Simulation summary

When ZrSi5N8 (F-43m, no. 216) (with the lattice vectors of GeSi5N8) is calculated with GFN1-xTB (tight binding) (remark: doubtful), the m_e* is 3.91 m0.
We ran r2SCAN meta-GGA on SbIn3O6 (P2_1/m, no. 11) and found that its m_e* is 0.46 m0.
When ZrP2O6Cl2 (P-3m1, no. 164) is calculated with r2SCAN+D3(BJ) (remark: doubtful), the m_e* is 1.33 m0.
When AgAlS2 (P3m1) is calculated with r2SCAN meta-GGA, the m_e* is 0.22 m0.
When PbCs2Te2 (Ibam, no. 72) is calculated with HSE06 hybrid DFT (remark: doubtful), the m_e* is 1.11 m0.
We ran HSE06+D3 on Br (bromine) (I-43m, no. 217) and found that its m_e* is 0.78 m0.
When Bi2TeO6 (Aea2, no. 41) is calculated with mBJ, the m_e* is 0.58 m0.
When AlGa7TeSe7 (P3m1, no. 156) is calculated with BEEF-vdW, the m_e* is 0.16 m0.
We ran GGA-PBEsol on Al3BP3Sb (Amm2, no. 38) and found that its m_e* is 0.33 m0.
When GaCd2CuS4 (I-42m, no. 121) (uniaxial [001] strain of -1.5%) is calculated with GGA-PBEsol, the m_e* is 0.10 m0.
We ran HSE06+D3 on S (sulfur) (C2/c, no. 15) (-1.5% isotropic strain within the (100) plane) and found that its m_e* is 0.94 m0.
When GaInZnSe3Te (P1, no. 1) (uniaxial [100] strain of -1.2%) is calculated with HSE06 hybrid DFT, the m_e* is 0.16 m0.
When Sn4TiS10 (P-3m1, no. 164) is calculated with r2SCAN+rVV10 (remark: doubtful), the m_e* is 1.08 m0.
We ran WC on Mg8SeTe7 (Fmm2, no. 42) (-0.75% isotropic strain within the (100) plane) and found that its m_e* is 0.17 m0.
When B7N4P3 (I-4m2, no. 119) (uniaxial [100] strain of +3%) is calculated with GFN1-xTB (tight binding), the m_e* is 1.84 m0.
We ran GGA-PBEsol on NaZn2AlSe4 (I-42m) and found that its m_e* is 0.14 m0.
When GaS (gallium(II) sulfide) (R-3m, no. 166) (external pressure of 2 GPa) is calculated with HSE06+D3, the m_e* is 0.45 m0.
When Cs2N3Cl (P4/mbm, no. 127) is calculated with rSCAN, the m_e* is 0.74 m0.
We ran DFT-LDA on NaRb2NF6 (Fm-3m, no. 225) (with the lattice vectors of Cs2NaNF6) and found that its m_e* is 1.41 m0.
We ran GGA-PBEsol on In6WO12 (R-3) and found that its m_e* is 0.24 m0.
We ran HSE06 hybrid DFT on CoSb2-type iridium pernitride (uniaxial [010] strain of +1%) and found that its m_e* is 1.44 m0.
We ran optB88-vdW on zinc-blende CdS (F-43m) and found that its m_e* is 0.10 m0. Experiment gives CdS (phase not stated) an electron mass of 0.21 m_e (weighted average over directions).
When C18H10Cl2O2Se2 (P-1, no. 2) is calculated with r2SCAN+D3(BJ)-ATM (remark: doubtful), the m_e* is 5.69 m0.
When thortveitite-type magnesium pyroarsenate (C2/m, no. 12) is calculated with mTASK, the m_e* is 0.51 m0.
We ran DFT-LDA on Zn2Cd3MgS6 (P3m1, no. 156) and found that its m_e* is 0.15 m0.
When C8H18N2O4 (C2/m, no. 12) (external pressure of 4 GPa) is calculated with vdW-DF (remark: doubtful), the m_e* is 2.33 m0.
When Li2O (lithium oxide) (Pnma, no. 62) (+1.5% isotropic strain within the (100) plane) is calculated with r2SCAN meta-GGA, the m_e* is 0.84 m0.
When Sr2Nb2O7 (strontium pyroniobate) (Cmc2_1, no. 36) is calculated with r2SCAN meta-GGA, the m_e* is 1.07 m0.
We ran r2SCAN meta-GGA on BaZnO2 (barium zincate) (P3_121, no. 152) (uniaxial [0001] strain of +2%) and found that its m_e* is 0.40 m0.
When Ga7InSe5S3 (P3m1, no. 156) is calculated with r2SCAN+D3(BJ), the m_e* is 0.19 m0.
We ran DFT-LDA on Ge3Sn2SiN8 (Pm, no. 6) and found that its m_e* is 0.25 m0.
We ran r2SCAN meta-GGA on MgZn3STe3 (Amm2) (-2% uniaxial strain along [100]) and found that its m_e* is 0.15 m0.